With DD-PBE0 on HSE06 geometries, we obtain for Mg on Si's site in diamond cubic Si (Fd-3m) (charge 0, spin 1, about C3v symmetry, nucleus: Si with 3 Si at 2.33 Å and 1 Mg at 2.49 Å, 4.18 Å from the atom with the most spin) (remark: rough, as it's sensitive to the k-mesh; the isotropic part lacks core polarization) a ²⁹Si Fermi contact term of 5.28 MHz and a ²⁹Si anisotropic HFCC A_aniso (A∥ = A_iso + 2A_aniso) of 0.38 MHz.